First-principles data

Q: What does HISS give for ZrNbFe2P2 [Pmn21]?
A: The theoretical band gap is 0.00 eV.

Q: What does hybrid DFT (HSE06) give for a (001)-oriented surface of MgNb2S4 [Pnnm] (8.4 Å slab)?
A: The theoretical band gap is 0.56 eV.